Simulation summary

Q: What does transition-state theory on RPBE with r²SCAN+rVV10's prefactor give for a lone In adatom on stepped Ag(111) at the B step (triangular microfacet) (remark: the same calculation in r2SCAN+rVV10 missed its lab check on barriers)?
A: The rate per path of descending the step by a hop (25 °C) is 1.7e+08 s⁻¹, the rate per path of descending the step by a hop (100 °C) is 9.7e+08 s⁻¹, the rate per path of descending the step by a hop (250 °C) is 7e+09 s⁻¹ and the rate per path of descending the step by a hop (400 °C) is 2.1e+10 s⁻¹.